First-principles data

[optB86b-vdW on r2SCAN geometries] IrO2 (space group P42/mnm), Re in solid solution, rich limits set by the pure elements or spontaneous vacancies, ignoring other compounds (remark: the same calculation in r2SCAN missed its lab check; this route is in doubt): equilibrium activation energy for diffusion by the Ir vacancy mechanism, relative to its most stable site (Ir-rich limit) = 6.89 eV, equilibrium activation energy Q for diffusion via Ir vacancies in the O-rich limit, measured from its lowest-energy site = 4.05 eV
[PBEsol on r2SCAN geometries] IrSi (space group Pnma), Ag in solid solution, rich limits set by the pure elements or spontaneous vacancies, ignoring other compounds (remark: the same calculation in r2SCAN missed its lab check; this route is in doubt): equilibrium activation energy for diffusion by the Ir vacancy mechanism, relative to its most stable site (Ir-rich limit) = 4.89 eV, equilibrium activation energy Q for diffusion via Ir vacancies in the Si-rich limit, measured from its lowest-energy site = 3.44 eV